First-principles data

- BSi2P (space group I-42d), tin atom occupying a phosphorus lattice site, 1 of 16 replaced: DFT-HSE06 computed widest gap near the Fermi level 0.694 eV, computed gap between filled and empty levels 0.000 eV